Computed values

bare Ru(0001), N atom (bonded to N) of intact adsorbed N2, coverage 0.99 per nm² / r2SCAN+rVV10 / d_N-N 1.11 Å / height relative to the topmost heavy atom of the surface before adsorption 3.2 Å
the reaction WBr5* + BH2* → WBr4* + BH2Br* on W(110) / r2SCAN+rVV10//rev-vdW-DF2 (remark: this method puts whole depositions too far uphill) / reaction energy with each species adsorbed separately -0.12 eV
AlCl₃ adsorbed on the clean RuAl(110) surface, coverage 1.00 per nm², intact / rev-vdW-DF2 (remark: the same calculation in r2SCAN+rVV10 missed its lab check; at best metastable, as a reacted form is lower in r2SCAN+rVV10) / adsorption energy relative to ½ Al₂Cl₆ -1.67 eV
Pd monomer on bare GaN(10-10) / r2SCAN+rVV10 (remark: this method missed its lab check on barriers) / E_d (hopping, easiest direction) 0.458 eV / surface migration energy by the hopping mechanism, second easiest direction 0.693 eV
bare Ir(111), surface Ir atom (bonded to 9 Ir, and to Cl of the adsorbate; 0.1 Å above the adsorbate-free surface's top heavy atom; one of 2 alike) beside intact adsorbed TaCl5, coverage 0.98 per nm² / PBEsol ΔSCF on r2SCAN+rVV10 geometries (remark: its lab check passed, but had no case like this) / Ir 4f7/2 core-level binding energy (CLBE, Fermi-level reference, aligned to one measured peak) 60.62 eV / binding energy offset of the iridium 4f7/2 photoemission peak from the substrate's own peak -0.19 eV
ZrCl₄ adsorbed on the hydroxylated (-111) surface of monoclinic HfO₂ carrying 2.3 terminal OH, 2.3 bridging OH and 2.3 H₂O per nm², coverage 0.76 per nm², intact / rev-vdW-DF2//r2SCAN+rVV10 (remark: not checked against measurements; a bond of the surface opens) / adsorption energy (negative if bound) -2.23 eV
amorphous SiO2 with 4.1 OH per nm², reaction O-H* + AlEt3 → O-AlEt2* + C2H6 (AlEt3 = triethylaluminium) at a full inhibitor layer of (dimethylamino)trimethylsilane (bound by SiMe3(NMe2) + H* → SiC3H9* + C2H7N; 2.8 per nm²), less one molecule per cell,, 1.45 nm² cell / r2SCAN+rVV10 (remark: one patch of a glass that a learned potential made; the slab has a lower form) / QTAIM charge of the reacting H atom at the transition state 0.55 e / QTAIM charge of the reacting Al atom at the transition state 2.40 e / QTAIM charge of the reacting C atom at the transition state -0.62 e
amorphous InGaZnO4 of low density (5.53 g/cm³), O atom (neighbours Ga at 1.84 Å (which has 3 O), Zn at 1.94 Å (4 O), Zn at 1.95 Å (4 O), Zn at 2.36 Å (5 O); 3.33 Å from the defect) at an O vacancy (charge 0; the missing O was bonded to 2 Ga and 3 Zn; nearest metals Zn at 1.7 Å, Ga at 1.7 Å, Ga at 2.3 Å, Zn at 2.4 Å and Zn at 2.5 Å) / LAK ΔSCF on r2SCAN geometries (remark: not checked against measurements; a learned potential made the glass) / oxygen 1s core-level binding energy minus its mean value in the film without defects -0.51 eV
Ge (Fd-3m) with P on 1.85% of the Ge sites (8.1×10²⁰ cm⁻³), periodic array of neutral dopants, at the undoped r2SCAN lattice, no spin-orbit coupling, conduction band edge taken at L / DFT (r2SCAN) (remark: the same calculation in HSE06 missed its lab check) / increase in the optical gap ΔE_g,opt (undoped host, rigid bands, equal electron density) 0.525 eV / m*_e,opt of the undoped host in the RBA at matched carrier density 0.176 m0 / bare plasma frequency ω_p of the pristine host under rigid-band n-type doping to the same carrier density 2.52 eV
amorphous Ga-Zn-O with Ga:Zn = 5:1, Ga atom (bonded to 4 O; 3.33 Å from the defect) at interstitial H (charge -1; as a hydroxyl; nearest metals Ga at 2.3 Å, Ga at 2.4 Å, Ga at 2.4 Å, Ga at 2.9 Å and Ga at 3.0 Å) / DFT (r2SCAN) (remark: not checked against measurements; a learned potential made the glass; metals trap two of the electrons, and in HSE06 such forms are almost never as stable as charge +1; without the cell's charged background, about 0.2 eV higher per unit of positive charge; with the core hole its sign may differ) / initial-state ΔBE(Ga 1s) vs. the Ga mean in the defect-free film 0.00 eV / Ga 1s BE shift (initial state only, same atom, defective minus pristine) -0.14 eV
the gas-phase dissociative electron attachment e⁻ + SiFBrI2 → SiFI2⁻ + Br / r2SCAN-D4//ωB97X-D3(BJ) (remark: not checked against measurements) / thermodynamic energy threshold E_thr at 0 K 0.79 eV
polar orthorhombic (space group No. 29) Hf₀.₅Zr₀.₅O₂ co-substituted with Y (6.25% of cation sites) and Ti (3.12% of cation sites) plus compensating O-site vacancies (1.56% of O sites), stress-free, one quasi-random Zr15Hf14Y2TiO63 cell / hybrid DFT (HSE06) (remark: not checked against measurements) / mean high-frequency relative permittivity 4.51
gas-phase dissociative electron attachment e⁻ + BH(NHMe)2 → B(NHMe)2 + H⁻ / B2GP-PLYP-D3(BJ)//ωB97X-D3(BJ) (remark: not checked against measurements) / thermodynamic energy threshold E_thr at 0 K 4.00 eV
Si(100)-(2×1), with one OH and one H on each dimer, and every OH on the same side of the row, then modified (OH replaced by Cl: 3.4 per nm²), recoil ejection of SiCl from the surface, kick along the outward normal to the group SiCl as a whole, which has 3 Si-Si bonds to the surface and whose Si lies 1.95 Å below the highest atom, 1.18 nm² cell at 0 K, one trajectory after a recoil of 10.19 eV / r2SCAN molecular dynamics / magnetisation integrated within the SiCl group's atomic spheres at t = 9.44 fs 0.00 μB / magnetisation integrated within the SiCl group's atomic spheres at t = 19.54 fs 0.00 μB / magnetisation integrated within the SiCl group's atomic spheres at t = 32.53 fs 0.00 μB / magnetisation integrated within the SiCl group's atomic spheres at t = 47.57 fs 0.00 μB / magnetisation integrated within the SiCl group's atomic spheres at t = 65.17 fs 0.00 μB / magnetisation integrated within the SiCl group's atomic spheres at t = 84.97 fs 0.00 μB
amorphous Si₃₆F₈O₆₈ representing fluorosilicate glass (SiOF) with 7 at.% F, one Ne atom, at one cell's lowest site, centred 3.03 Å from the nearest atom of the undisturbed glass, closest contact Ne to F 3.03 Å / PBE0-D3(BJ) on r2SCAN+rVV10 geometries (remark: not checked against measurements; the glass is a bond-switching model) / solution energy (relative to the free gas, negative if bound) -0.08 eV
SiGe (space group F-43m) doped with 2.2×10²⁰ cm⁻³ Sb occupying 0.926% of the Si sublattice, ordered alloy, periodic array of neutral dopants, at the undoped r2SCAN lattice, no spin-orbit coupling / LAK on r2SCAN geometries (remark: not checked against measurements) / Fermi level position above the CBM (pristine host, same electron density, compensating jellium) 0.103 eV
amorphous Al₂O₃ with 7.2 OH groups/nm², surface Al atom (bonded to 4 O; 3.1 Å below the adsorbate-free surface's top heavy atom) beside reacted Mo(NMe2)4 (turned into C8H25MoN4 (with H from the slab, on O)), coverage 0.90 per nm² / HSE06 ΔSCF on r2SCAN+rVV10 geometries (remark: its lab check passed, but had no case like this; one small patch, and a learned potential made the glass; the surface is metastable, as it has a lower form; other products may be lower) / binding energy offset of the aluminum 2p3/2 photoemission peak from the substrate's own peak 0.27 eV
gas-phase reaction Rh(EtCp)(CO)2 + H2 → RhH(CO)2 + EtCpH / ωB97M-V//PBE0-D3(BJ) (remark: not checked against measurements) / reaction enthalpy at 298 K 171.5 kJ/mol / Δ_rG (298 K, 1 bar) 149 kJ/mol / Δ_rG (500 K, 1 bar) 133 kJ/mol / Δ_rG (700 K, 1 bar) 118 kJ/mol
bare Mo(110) slab, HfI4 adsorbed, 1.12 nm² cell, gas at 10 Pa / transition-state theory on optB88-vdW//r2SCAN+rVV10 (remark: not checked against measurements) / log10 of the fractional coverage of physisorbed or chemisorbed intact molecules in equilibrium with the gas at 250 °C, not counting reactions 0.0
gas-phase reaction B(iBu)3 → BH(iBu)2 + Me2C=CH2 / ωB97M(2)//PBE0-D3(BJ) (remark: not checked against measurements) / reaction enthalpy at 298 K 115.7 kJ/mol
dissociation of adsorbed CH₃CCHCCH₂ into adsorbed CH₃CCHCCH and H on the Ni/Si-terminated NiSi(111) surface / optB88-vdW//rev-vdW-DF2 (remark: not checked against measurements) / reaction energy with each species adsorbed separately -0.22 eV
the aqueous oxidation of the Ge-Si bond of GeH(SiH3)(OH)-SiH3 (a cluster model of SiGe) by peracetic acid, 3 further explicit waters, etchant at 1 mol/L, multistep oxidation / r2SCAN-D4/SMD//B3LYP-D4 (remark: this method missed its lab check) / free energy of the pre-reaction complex with respect to the isolated reactants at 25 °C 15.1 kJ/mol / G_rel of the 1st TS (forming Si–O bond, 25 °C, zero at separated reactants) 67.5 kJ/mol / ΔG (separated reactants → intermediate, bond uncleaved, T = 25 °C) 46.8 kJ/mol / Gibbs energy of the second transition state relative to the separated reactants (Ge-O forms, Ge-Si breaks, O-O breaks and 2 H transfers, 25 °C) 36.5 kJ/mol / ΔG_PC relative to isolated reactants (T = 25 °C) -420.3 kJ/mol
RP-phase Ca₂ZrO₄, (001) film at -2% biaxial strain, space group Pbca, the ideal Ruddlesden-Popper cell's axes a ≤ b, single domain at 0 K and fixed strain / r2SCAN+rVV10 with PBEsol's Born charges and ε∞ (remark: not checked against measurements) / ⟨ε_s⟩ 20.3 / out-of-plane static κ 15.9 / a-axis static dielectric constant 22.5 / b-axis static dielectric constant 22.5 / static dielectric constant along c 15.9
adsorbed RhCl(CO)₂ on Rh(111) with preadsorbed O at 9.9 atoms/nm², 1.01 nm² cell / r2SCAN+rVV10//rev-vdW-DF2 (remark: the same calculation in rev-vdW-DF2 missed its lab check on clean surfaces; the layer rearranges into a higher form than its reference, and a lower one may exist; the search may have missed a lower arrangement of the layer; the slab's lower magnetic state isn't used) / adsorption energy E_ads (negative = bound) -2.37 eV / shift in adsorption energy vs. the clean surface (positive if weaker) 1.77 eV
amorphous WO₃, OH coverage 4.1 nm⁻² (native WOx model), reaction O-H* + Ru(EtCp)(NC4H4) → O-Ru(NC4H4)* + EtCpH (Ru(EtCp)(NC4H4) = (ethylcyclopentadienyl)(pyrrolyl)ruthenium), 1.46 nm² cell, gas at 10 Pa / transition-state theory on r2SCAN+rVV10 (remark: this method missed its lab check on sticking probabilities; a lower path may exist; one patch of a glass that a learned potential made; with estimated vibrations) / base-10 logarithm of the per-site net rate in s⁻¹ at 150 °C, assuming no competing reactions -13.0 / base-10 logarithm of the per-site net rate in s⁻¹ at 250 °C, assuming no competing reactions -8.4 / base-10 logarithm of the per-site net rate in s⁻¹ at 350 °C, assuming no competing reactions -6.7 / base-10 logarithm of the per-site net rate in s⁻¹ at 450 °C, assuming no competing reactions -5.5
gaseous Ru(CO)4(NH3), name: amminetetracarbonylruthenium / r2SCAN-D4//ωB97X-D3(BJ) (remark: not checked against measurements) / ionization energy without geometry relaxation 7.88 eV / adiabatic IE 7.00 eV / electron affinity at the fixed neutral geometry 0.68 eV / adiabatic EA (anion relaxes to weakly associated fragments) 1.37 eV / VDE (fragmented anion, loosely held together) 2.74 eV
non-crystalline Si₃N₄ with 4.3 surface NH₂ and 4.3 surface NH per square nanometer, reaction N-[C3H7Cl2Si]* + Hf(NMe2)4 → N-Hf(NMe2)3* + [C3H7Cl2Si]NMe2 (Hf(NMe2)4 = tetrakis(dimethylamido)hafnium) at a full inhibitor layer of trichloro(propyl)silane (bound by Si(nPr)Cl3 + H* → SiC3H7Cl2* + HCl; 2.6 per nm²), less one molecule per cell,, 1.16 nm² cell / rev-vdW-DF2//r2SCAN+rVV10 (remark: not checked against measurements; its edge-sharing tetrahedra may be unusually reactive; one patch of a glass that a learned potential made; the slab has a lower form) / energy change of reaction from isolated reactants to adsorbed products -0.29 eV
a vacancy of W in free-standing monolayer 2H-WSe2 / hybrid DFT (HSE06) (remark: the spin is unsure; such sites, shapes and spins missed their lab check) / N_↑ − N_↓ (q = +1) 3 μB / N_↑ − N_↓ (q = 0) 0.0 μB / N_↑ − N_↓ (q = -1) 3 μB
Si–C bond-breaking reaction between H2O and the organosilicate low-k model compound Si(CH₃)₃-CH₃ in the aqueous phase, 3 further explicit waters, in pure water, dissociative path / PBE0-D3(BJ)/SMD//B3LYP-D4 (remark: this method missed its lab check; the change with temperature is unreliable) / log10 of the Eyring rate constant per bond (s⁻¹) in pure water at 80 °C -19.8 / log10 of the Eyring rate constant per bond (s⁻¹) in pure water at 160 °C -14.9
cleavage of the Si–O bond in the Sn silicate model cluster Si(OH)₃-OSn(OH)₃ by aqueous HF₂⁻, 3 further explicit waters, etchant at 1 mol/L, associative path / LC-ωPBE-D3(BJ)/SMD//B3LYP-D4 (remark: this method missed its lab check; includes the metal's uptake of water; the metal may hold too few waters; forms with a further bridge, which can be much lower, were left out) / free energy of the pre-reaction complex with respect to the isolated reactants at 25 °C -41.9 kJ/mol / G_rel of the 1st TS (forming Si–F bond, 25 °C, zero at separated reactants) 3.8 kJ/mol / Gibbs free energy at 25 °C of adduct intermediate Int1 referenced to the infinitely separated reactants -10.4 kJ/mol / Gibbs energy ΔG of the 2nd intermediate (addition complex) relative to the infinitely separated reactants at 25 °C -16.1 kJ/mol / free energy at 25 °C of the third activated complex (3 hydrogen transfers) with the separated reactants taken as zero 0.1 kJ/mol / Gibbs energy ΔG at 25 °C of the third intermediate (an adduct) referenced to infinitely separated reactants -30.4 kJ/mol
monoclinic zirconia, complex formed by an O-site vacancy and a N substitutional on O, in its lowest form at each charge / hybrid DFT (HSE06) (remark: the supercell may bias an open shell's anisotropy; not checked against measurements) / lowest eigenvalue of the elastic dipole tensor in charge state 0 (positive for lattice expansion) -1.3 eV / intermediate eigenvalue of the elastic dipole tensor in charge state 0 (positive for lattice expansion) -0.7 eV / largest principal value of the elastic dipole tensor in charge state 0 (positive for lattice expansion) 1.2 eV
3C-silicon carbide, Mg substitutional on Si, charge -2, no free-carrier scattering, 1e20 defects/cm³ / HSE06 (partly with r2SCAN force constants) + T-matrix and Boltzmann transport (remark: the same calculation in r2SCAN missed its lab check on dopants that give free carriers; the defect's scattering is probably a little low; may not be converged in the phonon mesh) / reduction in lattice thermal conductivity at room temperature 35 % / increase in thermal resistivity at room temperature 0.99 m K/kW